First-principles data

r²SCAN + T-matrix and Boltzmann transport run on 2H-AlN, Pb at the Al position (Pb_Al), defects of charge -1 at 1×10²⁰ cm⁻³, no scattering by free electrons or holes, mean over crystal directions (remark: this method missed its lab check on dopants that give free carriers; the defect's scattering is probably a little low) finished: phonon thermal conductivity at 300 K with defect-induced force-constant changes but no mass difference = 141 W m-1 K-1
PBEsol (partly with r²SCAN force constants) + T-matrix and Boltzmann transport run on BN (F-43m), interstitial Ni, neutral, 1e20 defects/cm³ (remark: the same calculation in r2SCAN missed its lab check; rough, as a distortion around the defect is nearly unstable) finished: lattice thermal conductivity (T = 300 K, boundary mean free path Λb = 20 nm) = 50.7 W m-1 K-1, lattice thermal conductivity (T = 300 K, boundary mean free path Λb = 100 nm) = 105 W m-1 K-1, lattice thermal conductivity (T = 300 K, boundary mean free path Λb = 1000 nm) = 150 W m-1 K-1
r²SCAN + T-matrix and Boltzmann transport run on bixbyite In₂O₃ (Ia3̄, no. 206), Sn at the In position (Sn_In), In site with S₆ symmetry, charge state +1, free-carrier scattering neglected, defect concentration 1 × 10²⁰ cm⁻³ (remark: this method missed its lab check on dopants that give free carriers; the defect's scattering is probably a little low) finished: lattice thermal conductivity (T = 300 K, boundary mean free path Λb = 20 nm) = 3.76 W m-1 K-1, lattice thermal conductivity (T = 300 K, boundary mean free path Λb = 100 nm) = 6.33 W m-1 K-1, lattice thermal conductivity (T = 300 K, boundary mean free path Λb = 1000 nm) = 10.7 W m-1 K-1
PBEsol (partly with r²SCAN force constants) + T-matrix and Boltzmann transport run on cubic InAs (F4̄3m, no. 216), Sn at the As position (Sn_As), defects of charge -1, ignoring scattering from mobile carriers (remark: the same calculation in r2SCAN missed its lab check on dopants that give free carriers; the defect's scattering is probably a little low; the host's gap nearly or wholly closes in this functional) finished: lattice contribution to the thermal conductivity at 300 K with 1 × 10¹⁷ defects per cm³ = 20.8 W m-1 K-1, phonon thermal conductivity at 300 K and a defect density of 1 × 10¹⁸ cm⁻³ = 20.6 W m-1 K-1, 300 K lattice thermal conductivity at a defect density of 1E19 cm-3 = 19.3 W m-1 K-1, κph (T = 300 K, N_def = 1 × 10²⁰ cm⁻³) = 14.5 W m-1 K-1, phonon heat conductivity for 1 × 10²¹ defects per cubic centimeter at 300 K = 8.06 W m-1 K-1
HSE06 (partly with r²SCAN force constants) + T-matrix and Boltzmann transport run on wurtzite GaN, Zr at the Ga position (Zr_Ga), direction-averaged, defect charge +1, carrier-phonon scattering not included (remark: the same calculation in r2SCAN missed its lab check on dopants that give free carriers; the defect's scattering is probably a little low; from a small supercell, whose images affect the defect strongly) finished: lattice contribution to the thermal conductivity at 300 K with 1 × 10¹⁷ defects per cm³ = 238 W m-1 K-1, phonon thermal conductivity at 300 K and a defect density of 1 × 10¹⁸ cm⁻³ = 237 W m-1 K-1, 300 K lattice thermal conductivity at a defect density of 1E19 cm-3 = 222 W m-1 K-1, κph (T = 300 K, N_def = 1 × 10²⁰ cm⁻³) = 154 W m-1 K-1, phonon heat conductivity for 1 × 10²¹ defects per cubic centimeter at 300 K = 60.3 W m-1 K-1
PBEsol (partly with r²SCAN force constants) + T-matrix and Boltzmann transport run on C (Fd3̄m, no. 227), Ti interstitial (Tiᵢ), neutral point defects, number density 1·10²⁰ cm⁻³ (remark: the same calculation in r2SCAN missed its lab check; from a small supercell, whose images affect the defect strongly) finished: lattice thermal conductivity (T = 300 K, boundary mean free path Λb = 20 nm) = 54.3 W m-1 K-1, lattice thermal conductivity (T = 300 K, boundary mean free path Λb = 100 nm) = 121 W m-1 K-1, lattice thermal conductivity (T = 300 K, boundary mean free path Λb = 1000 nm) = 219 W m-1 K-1
HSE06 (partly with r²SCAN force constants) + T-matrix and Boltzmann transport run on α-Al₂O₃ (R3̄c, no. 167), Mg interstitial (Mgᵢ), defects of charge +2 at 1×10²⁰ cm⁻³, no scattering by free electrons or holes, mean over crystal directions (remark: the same calculation in r2SCAN missed its lab check on dopants that give free carriers; the defect's scattering is probably a little low) finished: lattice thermal conductivity (T = 300 K, boundary mean free path Λb = 20 nm) = 10.6 W m-1 K-1, lattice thermal conductivity (T = 300 K, boundary mean free path Λb = 100 nm) = 17.1 W m-1 K-1, lattice thermal conductivity (T = 300 K, boundary mean free path Λb = 1000 nm) = 25.6 W m-1 K-1
PBEsol (partly with r²SCAN force constants) + T-matrix and Boltzmann transport run on B3 AlP, Cu interstitial (Cuᵢ), defects of charge +1, ignoring scattering from mobile carriers (remark: the same calculation in r2SCAN missed its lab check on dopants that give free carriers; the defect's scattering is probably a little low) finished: lattice contribution to the thermal conductivity at 300 K with 1 × 10¹⁷ defects per cm³ = 82.3 W m-1 K-1, phonon thermal conductivity at 300 K and a defect density of 1 × 10¹⁸ cm⁻³ = 79.3 W m-1 K-1, 300 K lattice thermal conductivity at a defect density of 1E19 cm-3 = 65.9 W m-1 K-1, κph (T = 300 K, N_def = 1 × 10²⁰ cm⁻³) = 38.9 W m-1 K-1, phonon heat conductivity for 1 × 10²¹ defects per cubic centimeter at 300 K = 16.0 W m-1 K-1
PBEsol (partly with r²SCAN force constants) + T-matrix and Boltzmann transport run on 3C-SiC (F-43m), Pt on Si's site, charge +2, no free-carrier scattering (remark: the same calculation in r2SCAN missed its lab check on dopants that give free carriers; the defect's scattering is probably a little low; rough, as it's largely extrapolated to long waves; from a small supercell, whose images affect the defect strongly) finished: phonon heat conductivity for 1 × 10²¹ defects per cubic centimeter at 300 K = 40.6 W m-1 K-1
HSE06 (partly with r²SCAN force constants) + T-matrix and Boltzmann transport run on diamond cubic Si (Fd-3m), interstitial K, charge +1, no free-carrier scattering (remark: the same calculation in r2SCAN missed its lab check on dopants that give free carriers) finished: lattice contribution to the thermal conductivity at 300 K with 1 × 10¹⁷ defects per cm³ = 174 W m-1 K-1, phonon thermal conductivity at 300 K and a defect density of 1 × 10¹⁸ cm⁻³ = 171 W m-1 K-1, 300 K lattice thermal conductivity at a defect density of 1E19 cm-3 = 153 W m-1 K-1, κph (T = 300 K, N_def = 1 × 10²⁰ cm⁻³) = 94.7 W m-1 K-1, phonon heat conductivity for 1 × 10²¹ defects per cubic centimeter at 300 K = 40.0 W m-1 K-1
r²SCAN + T-matrix and Boltzmann transport run on rock-salt MgO, Cd at the Mg position (Cd_Mg), neutral point defects, number density 1·10²⁰ cm⁻³ (remark: this method missed its lab check) finished: lattice thermal conductivity at 300 K with defect scattering from the mass difference only = 43.8 W m-1 K-1, phonon thermal conductivity at 300 K with defect-induced force-constant changes but no mass difference = 48.0 W m-1 K-1
HSE06 (partly with r²SCAN force constants) + T-matrix and Boltzmann transport run on zinc-blende ZnSe (F4̄3m, no. 216), Sn at the Zn position (Sn_Zn), charge state +2, free-carrier scattering neglected, defect concentration 1 × 10²⁰ cm⁻³ (remark: the same calculation in r2SCAN missed its lab check on dopants that give free carriers; the change in the bonds probably reaches beyond the atoms calculated) finished: lattice thermal conductivity at 300 K with defect scattering from the mass difference only = 15.5 W m-1 K-1
PBEsol (partly with r²SCAN force constants) + T-matrix and Boltzmann transport run on zinc-blende GeSi (F-43m), Sn on Si's site, ordered model, neutral, 1e20 defects/cm³ (remark: the same calculation in r2SCAN missed its lab check; the real, disordered material conducts heat much less well) finished: lattice thermal conductivity (T = 300 K, boundary mean free path Λb = 20 nm) = 7.87 W m-1 K-1, lattice thermal conductivity (T = 300 K, boundary mean free path Λb = 100 nm) = 16.3 W m-1 K-1, lattice thermal conductivity (T = 300 K, boundary mean free path Λb = 1000 nm) = 28.3 W m-1 K-1
HSE06 (partly with r²SCAN force constants) + T-matrix and Boltzmann transport run on monoclinic Ga₂O₃, V_O, 3-fold O site (2 Ga_oct neighbors), q = +2, no phonon-carrier scattering, n_def = 1e20 cm⁻³, b < c < a cell setting (remark: the same calculation in r2SCAN missed its lab check on dopants that give free carriers; the defect's scattering is probably a little low; a lower structure may have been missed; this charge state may not be the stable one) finished: lattice contribution to the thermal conductivity parallel to a at 300 K = 9.07 W m-1 K-1, lattice contribution to the thermal conductivity along [010] at 300 K = 13.7 W m-1 K-1, lattice thermal conductivity κL along c* at 300 K = 12.0 W m-1 K-1
r²SCAN + T-matrix and Boltzmann transport run on ZnInGaO₄ (R3m, no. 160), Sn at the Ga position (Sn_Ga), ordered structure, +1 charge state, defect concentration 1×10²⁰ cm⁻³, electron-phonon scattering neglected (remark: this method missed its lab check on dopants that give free carriers; the defect's scattering is probably a little low; the real, disordered material conducts heat much less well) finished: in-plane (⊥ c) lattice thermal conductivity at 300 K = 25.2 W m-1 K-1, phonon thermal conductivity parallel to the c-axis at T = 300 K = 19.0 W m-1 K-1
HSE06 (partly with r²SCAN force constants) + T-matrix and Boltzmann transport run on zincite (ZnO), S at the O position (S_O), neutral point defects, number density 1·10²⁰ cm⁻³ (remark: the same calculation in r2SCAN missed its lab check) finished: in-plane (⊥ c) lattice thermal conductivity at 300 K = 43.7 W m-1 K-1, phonon thermal conductivity parallel to the c-axis at T = 300 K = 45.3 W m-1 K-1
PBEsol (partly with r²SCAN force constants) + T-matrix and Boltzmann transport run on beta-Si₃N₄, Mg at the Si position (Mg_Si), defects of charge -2 at 1×10²⁰ cm⁻³, no scattering by free electrons or holes, mean over crystal directions (remark: the same calculation in r2SCAN missed its lab check on dopants that give free carriers; the defect's scattering is probably a little low; this method makes the pure crystal's conductivity far too high) finished: lattice thermal conductivity (T = 300 K, boundary mean free path Λb = 20 nm) = 16.7 W m-1 K-1, lattice thermal conductivity (T = 300 K, boundary mean free path Λb = 100 nm) = 32.1 W m-1 K-1, lattice thermal conductivity (T = 300 K, boundary mean free path Λb = 1000 nm) = 57.5 W m-1 K-1
r²SCAN + T-matrix and Boltzmann transport run on wurtzite BeO (P6₃mc, no. 186), N at the O position (N_O), direction-averaged, defect charge -1, carrier-phonon scattering not included (remark: this method missed its lab check on dopants that give free carriers; the defect's scattering is probably a little low; the change in the bonds probably reaches beyond the atoms calculated) finished: lattice contribution to the thermal conductivity at 300 K with 1 × 10¹⁷ defects per cm³ = 354 W m-1 K-1, phonon thermal conductivity at 300 K and a defect density of 1 × 10¹⁸ cm⁻³ = 353 W m-1 K-1, 300 K lattice thermal conductivity at a defect density of 1E19 cm-3 = 346 W m-1 K-1, κph (T = 300 K, N_def = 1 × 10²⁰ cm⁻³) = 298 W m-1 K-1, phonon heat conductivity for 1 × 10²¹ defects per cubic centimeter at 300 K = 177 W m-1 K-1
r²SCAN + T-matrix and Boltzmann transport run on zincblende AsB, zinc-for-boron substitution, charge state -1, free-carrier scattering neglected, defect concentration 1 × 10²⁰ cm⁻³ (remark: this method missed its lab check on dopants that give free carriers) finished: lattice thermal conductivity (T = 300 K, boundary mean free path Λb = 20 nm) = 18.4 W m-1 K-1, lattice thermal conductivity (T = 300 K, boundary mean free path Λb = 100 nm) = 48.5 W m-1 K-1, lattice thermal conductivity (T = 300 K, boundary mean free path Λb = 1000 nm) = 94.2 W m-1 K-1
PBEsol (partly with r²SCAN force constants) + T-matrix and Boltzmann transport run on zinc-blende InP (F-43m), Ga on In's site, neutral (remark: the same calculation in r2SCAN missed its lab check) finished: lattice contribution to the thermal conductivity at 300 K with 1 × 10¹⁷ defects per cm³ = 51.1 W m-1 K-1, phonon thermal conductivity at 300 K and a defect density of 1 × 10¹⁸ cm⁻³ = 50.7 W m-1 K-1, 300 K lattice thermal conductivity at a defect density of 1E19 cm-3 = 47.4 W m-1 K-1, κph (T = 300 K, N_def = 1 × 10²⁰ cm⁻³) = 32.7 W m-1 K-1, phonon heat conductivity for 1 × 10²¹ defects per cubic centimeter at 300 K = 15.4 W m-1 K-1